Calculated properties

Task: estimate the r²SCAN+rVV10 result for an unsupported r-HfO2(111) film (R3, 4 cation layers) (indexed with a = 5.1 Å, b = 5.1 Å, c = 5.1 Å, no adsorbates, positive and negative faces defined by the polarization of the unrelaxed slab) (remark: not checked against measurements; the film left that phase as it relaxed, and what it became depends on the search).
Answer: excess energy per surface area (mean of both faces, relative to the crystal) 1.308 J/m², energy relative to the bulk monoclinic (P21/c) phase 638.5 meV per cation and vacuum level at the polarization's positive face minus that at its negative face -1.80 eV

Q: What does r²SCAN+rVV10 give for a slab model of the orthorhombic Pca21 Hf0.5Zr0.5O2 (100) surface (free-standing, 2 cation layers) (clean slab, c as the polar axis, Hf layers alternating with Zr layers, sides named by the initial, as-cut polarization) (remark: not checked against measurements; the film left that phase as it relaxed, and what it became depends on the search)?
A: The excess energy per surface area (mean of both faces, relative to the crystal) is 1.636 J/m², the energy relative to the bulk monoclinic (P21/c) phase is 1340.8 meV per cation and the vacuum level at the polarization's positive face minus that at its negative face is 0.00 eV.

Task: estimate the r²SCAN+rVV10 result for a slab model of the orthorhombic Pca21 ZrO2 (001) surface (free-standing, 6 cation layers) (1 NH3 added per 27 Å² cell on each of the two surfaces, polar c axis, (+) and (−) faces those of the as-cut slab) (remark: not checked against measurements; the film left that phase as it relaxed, and what it became depends on the search).
Answer: excess energy per surface area (mean of both faces, relative to the crystal and free NH3 at 0 K) 1.049 J/m² and energy relative to the bulk monoclinic (P21/c) phase and free NH3 at 0 K 326.2 meV per cation